Compound, System, Method, r_Nb–N (bond cleaved in the reaction) [Å], Mayer bond order for the niobium–nitrogen bond that undergoes cleavage in the reaction, r_B–Cl (bond cleaved in the reaction) [Å], Mayer bond order for the boron–chlorine bond that undergoes cleavage in the reaction, Niobium–chlorine distance for the bond that the reaction forms [Å], Niobium-chlorine bond order from Mayer analysis for the bond that the reaction forms
transition state of the gas-phase ligand exchange Nb((CH3)3CN)(N(CH3)2)3 + BCl3 → Nb((CH3)3CN)(N(CH3)2)2Cl + BCl2N(CH3)2, "singlet channel, step 2 out of 2", ωB97X-D3(BJ), 2.66, 0.17, 2.73, 0.14, 2.45, 0.82